## InAlPSb (Pmm2), [001] axis strained uniaxially by -2%
LDA results
theoretical smallest direct gap: 0.403 eV